First-principles data

formula	symmetry	system	theory	result
ferroelectric LiTaO3	R3c	Rh on Ta's site	DD-RSH-CAM	nearest-neighbour distance d<sub>NN</sub> of Rh (neighbour: O), charge -1 1.93 Å; Δr(Rh) from the lattice site, q = -1 0.08 Å; nearest-neighbour distance d<sub>NN</sub> of Rh (neighbour: O), charge -2 2.01 Å; Δr(Rh) from the lattice site, q = -2 0.11 Å; nearest-neighbour distance d<sub>NN</sub> of Rh (neighbour: O), charge -3 2.05 Å; Δr(Rh) from the lattice site, q = -3 0.09 Å
trigonal LiNbO<sub>3</sub>	-	Rh on the Nb site	DD-RSH-CAM	nearest-neighbour distance d<sub>NN</sub> of Rh (neighbour: O), charge +3 1.85 Å; Δr(Rh) from the lattice site, q = +3 0.25 Å; nearest-neighbour distance d<sub>NN</sub> of Rh (neighbour: O), charge +2 1.84 Å; Δr(Rh) from the lattice site, q = +2 0.27 Å; nearest-neighbour distance d<sub>NN</sub> of Rh (neighbour: O), charge +1 1.92 Å; Δr(Rh) from the lattice site, q = +1 0.21 Å
alpha-BeO	-	Rh on the Be site	DFT (r2SCAN)	nearest-neighbour distance d<sub>NN</sub> of Rh (neighbour: O), charge +3 1.82 Å; Δr(Rh) from the lattice site, q = +3 0.27 Å; nearest-neighbour distance d<sub>NN</sub> of Rh (neighbour: O), charge +2 1.87 Å; Δr(Rh) from the lattice site, q = +2 0.29 Å; nearest-neighbour distance d<sub>NN</sub> of Rh (neighbour: O), charge +1 1.96 Å; Δr(Rh) from the lattice site, q = +1 0.25 Å